Simulation summary

P at the Σ17 (410)[001] symmetric tilt grain boundary in fcc Cu, substituting for Cu, 3.79 solute atoms per nm²; r2SCAN; closest P-Cu approach 2.27 angstrom; q_Bader(P solute) -0.53 e; additional expansion perpendicular to the boundary plane vs. the clean boundary -0.03 angstrom